Calculated properties

Calculations on the Si<sub>Hf</sub>–F<sub>O</sub> complex in monoclinic HfO<sub>2</sub> in P2<sub>1</sub>/c (charge +1, on the O site with 3 Hf at 2.04 to 2.14 Å, atom: Hf with 6 O at 2.03 to 2.22 Å and 1 F at 2.12 Å, 2.1 Å from the defect) with PBEsol ΔSCF on r2SCAN geometries (remark: such values missed their lab check, which had only other elements; the frozen core may make Hf's shifts 10 to 20% too large) yield a Hf 4f XPS chemical shift relative to the defect-free host of 0.40 eV.